Computed values

With LDA, we obtain for Cd1 S1 Se1 Sn1 (space group R3m) a volume of 22.6 Å³/atom.
With GGA-PBEsol, we obtain for Mg1 O2 Zn1 (space group C2/m) (-3.6% strain applied along the [100] axis) a volume of 9.4 Å³/atom.